crystal; space group; system; functional; remark; result
Ag adatom on free-standing 1L 1H-WSe2 with one V_W point defect; -; adatom arriving from the upper side, at its relaxed position, 80-atom periodic layer; r2SCAN+rVV10; -; "highest occupied level relative to vacuum on the atom side -4.92 eV; LUMO energy relative to the vacuum level on the atom's side -4.59 eV"
the gas-phase reaction Ru(C2H5)Cp(CO)2 + Si(NH2)4 → Ru(NHSi(NH2)3)(C2H5)(CO)2 + CpH; -; "second reactant: a molecular model of an amino group; surface modeled: silicon nitride"; ωB97X-D3(BJ); another of the model's groups binds in the highest saddle, which may lie too low; "activation entropy at 298 K and 1 bar relative to the separated reactants on the singlet surface -200.4 J/(mol K); ZPE correction to the singlet barrier height measured from the isolated reactants -4.6 kJ mol⁻¹"
amorphous Ga-Zn oxide (Ga:Zn = 1:5); -; "O atom (bonded to 1 Ga and 2 Zn; 3.56 Å from the defect) at interstitial H (charge +1; as a hydroxyl; nearest metals Zn at 2.4 Å, Zn at 2.6 Å, Zn at 2.6 Å, Zn at 3.0 Å and Ga at 3.0 Å)"; DFT-r2SCAN; "not checked against measurements; a learned potential made the glass; without the cell's charged background, about 0.2 eV higher per unit of positive charge; with the core hole its sign may differ"; "initial-state oxygen 1s core-electron binding energy minus its mean value in the film without defects -0.28 eV; O 1s BE shift (initial state only, same atom, defective minus pristine) 0.29 eV"
the reactant complex of the gas-phase abstraction Ni(tmeda)Cl2 + SiH3 → Ni(tmeda)Cl + SiH3Cl; -; "doublet; tmeda: tetramethylethylenediamine"; r2SCAN-D4//ωB97X-D3(BJ); not checked against measurements; enthalpy at 298 K with respect to the infinitely separated reactants -129.2 kJ mol⁻¹
vanadium–mercury neutral-atom pair in isolation; -; energies in the center-of-mass system, classical scattering by the repulsive branch of the lowest state identified; scalar-relativistic r2SCAN; not checked against measurements; "momentum-transfer cross section at 100 eV 4.61 Å²; momentum-transfer cross section at 300 eV 2.87 Å²; momentum-transfer cross section at 1000 eV 1.60 Å²; momentum-transfer cross section at 3000 eV 0.866 Å²"
the reaction Ru(cyclo[C(CH(CH2)(CH3))CHCHC(CH3)CHCH])* → Ru* + cyclo[C(CH(CH2)(CH3))CHCHC(CH3)CHCH]* on Ru(10-15); -; -; harmonic transition-state theory on rev-vdW-DF2; "this method missed its lab check on barriers; the barrier may be far too high, as the path may not begin at the reactant's lowest pose"; "decadic logarithm of the forward rate coefficient in s⁻¹ at 200 °C 4.2; decadic logarithm of the forward rate coefficient in s⁻¹ at 300 °C 5.9; decadic logarithm of the forward rate coefficient in s⁻¹ at 400 °C 7.0; log10(k_rev/s⁻¹) at 300 °C, per site at unit coverages 7.1"
the reaction AlH2F* → AlHF* + H* on Al-terminated RuAl(100); -; -; r2SCAN+rVV10//rev-vdW-DF2; this method puts whole depositions too far uphill; ΔE of reaction with adsorbates at infinite separation 0.84 eV
an isolated pair of neutral Co and In atoms; -; lowest electronic state found, spin-unrestricted; scalar-relativistic LDA; unlike r2SCAN's; "net number of unpaired electrons at 0.3 Å 2; net number of unpaired electrons at 1.5 Å 0.00"
tetragonal magnesium palladium phosphide MgPd5P; P4/mmm; -; RPBE; not checked against measurements; "ballistic conductance per unit area across the (001) plane 0.436 ×10¹⁵ S/m²; ballistic conductance per unit area across the (100) plane 0.328 ×10¹⁵ S/m²; ballistic conductance per unit area across the (110) plane 0.353 ×10¹⁵ S/m²; ballistic conductance per unit area across the (101) plane 0.394 ×10¹⁵ S/m²; ballistic conductance per unit area across the (111) plane 0.392 ×10¹⁵ S/m²; mean ballistic G/A, averaged over all planes 0.398 ×10¹⁵ S/m²"
gas-phase reaction RuI3⁻ → RuI2 + I⁻; -; -; ωB97M-V//ωB97X-D3(BJ); not checked against measurements; ΔE of dissociation at 0 K 2.41 eV
one Ni atom on free-standing monolayer 1H-MoS2 with two neighbouring empty S columns; -; at the transition state for passing through; r2SCAN+rVV10; -; "out-of-plane distance from the center plane of the sheet 0.32 Å; Bader charge of Ni -0.26 e; Ni magnetic moment (Hirshfeld) 0.24 μ_B; N↑ − N↓ 0 μ_B; shortest Ni–Mo distance d_min 2.23 Å; shortest Ni–S distance d_min 2.41 Å"
free-standing (100) slab of antipolar orthorhombic (Pbca) ZrO2 with 6 cation layers; -; hkl in the 10.1 × 5.3 × 5.1 Å cell setting, NH-for-O substitution at 1 per 27 Å² on each face; r2SCAN on r2SCAN+rVV10 geometries; "not checked against measurements; sensitive to the arrangement of H"; absolute difference in E_vac between the top and bottom surfaces 0.00 eV
gaseous NiCl(SMe2); -; name: chloro(dimethyl sulfide)nickel; ωB97M-V//ωB97X-D3(BJ); not checked against measurements; AEA 0.43 eV
the aqueous conversion of [Hg(H2O)6]²⁺ (octahedral, singlet) to [Hg(H2O)5]²⁺ (trigonal bipyramidal, singlet); -; balanced by liquid water; LC-ωPBE-D3(BJ)/SMD//B3LYP-D4 with no outer waters; not checked against measurements; Gibbs energy change under standard-state conditions at 25 °C 2.3 kJ mol⁻¹
electron-induced loss of a singly charged fluorine cation from gas-phase BF(OH2) leaving neutral B(OH2) and 2 free electrons; -; -; ωB97M-V//ωB97X-D3(BJ); "not checked against measurements; the neutral has a lower form"; E_th (thermochemical, 0 K) 25.13 eV
single Al interstitial in amorphous SiOₓ, x = 1.5; -; charge: 0, configurational average over supercells; HSE06 on r2SCAN geometries; "not checked against measurements; the glass is a bond-switching model"; energy barrier to migrate 10 Å from the most stable site 2.20 eV
hexagonal GaN; -; substitutional Pd impurity at the Ga site, lowest-energy structure taken separately for each charge; DFT-HSE06; not checked against measurements; "defect relaxation volume in charge state +1 at E_F = E_VBM 4.7 Å³; ΔV_rel (q = +1, E_F = E_C) 10.8 Å³; dΔE_f/dε for (001) in-plane biaxial strain (positive in tension), q = +1, ε_F = 0 at the VBM -182 meV/%; dE_f/dε (uniaxial stress ∥ [100], tensile ε > 0, q = +1, E_F = E_VBM) -62 meV/%"
reaction AlH2(acac)* → AlH(acac)* + H* on Ni(111); -; acac: acetylacetonate; rev-vdW-DF2; "this method puts whole depositions too far uphill; a bond is so stretched that an adsorbate may be little more than its pieces; a pose with a barely broken bond is lower"; ΔE of reaction with adsorbates at infinite separation -0.84 eV
amorphous InGaZnO4 cooled from the melt at 3 K/ps; -; "O atom (bonded to 2 In and 1 Ga; to 1 In, 1 Ga and 1 Zn without the defect; 2.98 Å from the defect) at an O vacancy holding one H (charge +1; as H on metal; the missing O was bonded to 2 In and 1 Zn; nearest metals Zn at 2.1 Å, In at 2.1 Å, In at 2.1 Å, Ga at 3.0 Å and Zn at 3.5 Å)"; DFT-r2SCAN; "such values missed their lab check; a learned potential made the glass"; "electric quadrupole coupling constant C_Q of the O-17 nucleus 5.51 MHz; quadrupole asymmetry parameter η 0.03"
rock salt ZnO with uncompensated vacancies on 4.17% of the O sites; -; unstrained Zn48O46 supercell; r2SCAN+rVV10; -; "average Bader charge per Zn atom 1.28 e; average Bader charge per O atom -1.33 e"
CH3N(CH)CH3(a) → CH3N(C)CH3(a) + H(a) on the Co(0001) facet; -; -; optB88-vdW//rev-vdW-DF2; not checked against measurements; ΔE of reaction with adsorbates at infinite separation -0.72 eV
the aqueous cleavage of the Hf-O bond of Hf(OH)3-OSi(OH)3 (a cluster model of a silicate of Hf) by OH⁻; -; 3 further explicit waters, etchant at 1 mol/L, hydrolysis; r2SCAN-D4/SMD//B3LYP-D4; "this method missed its lab check; the change with temperature is unreliable; the metal has fewer neighbors than in many solids, so may react far more easily than its film; the metal may hold too few waters; ωB97M-V's barriers on metals are below measured ones; forms with a further bridge, which can be much lower, were left out"; lg(k/s⁻¹) per bond from Eyring theory at 80 °C and c(etchant) = 1 mol/L 5.7
amorphous HfO2 with 6.7 OH per 100 Å² of surface; -; "reaction O-H* + Hf(MeCp)2Me2 → O-Hf(MeCp)2Me* + CH4 (Hf(MeCp)2Me2 = dimethylbis(methylcyclopentadienyl)hafnium) at a full inhibitor layer of butanethiol (bound by BuSH + OH* → C4H9S* + H2O; 3.3 per nm²), in-plane cell area 1.19 nm²"; ωB97M-V//r2SCAN+rVV10; "not checked against measurements; a surface atom is drawn up, over an unknown barrier; one patch of a glass that a learned potential made"; "ΔE, separated reactants → adsorbed products -0.55 eV; reaction energy between isolated reactants and isolated products -0.88 eV"
gaseous GeCl2(NMe2)2; -; name: dichlorobis(dimethylamino)germane; r2SCAN-D4//ωB97X-D3(BJ); not checked against measurements; "vertical ionization energy 8.07 eV; IP_ad 7.79 eV; AEA 1.07 eV; anion vertical detachment energy 2.43 eV"